Calculated properties

With rev-vdW-DF2, we obtain for the band of the Si-O stretch of OH bonded to Si (mixed with the bend of OH bonded to Si; motion of the slab's own bonds; 7 modes per cell) at the reacting site before the step O-SiMe3* + WF6 → O-WF5* + SiMe3F (earlier: SiMe3(NMe2) binds at O-H and loses NMe2 as HNMe2) on low-cristobalite SiO$_{2}$(101) (single-silanol coverage: 4.9 nm⁻²) (cell covering 1.6 square nanometres) (remark: such values missed their lab check in r2SCAN+rVV10) an intensity-weighted centroid of the harmonic frequencies of 896 1/cm.